DFT results

Formula; Space group; Method; net magnetic moment μ [μB per atom]
Y₂Be₂[B₂O₆(OH)](OH)₃; P2₁, No. 4; r2SCAN+rVV10; 0.0
Th₅CdAs₄; R3̄m, No. 166; r2SCAN+rVV10; 0.0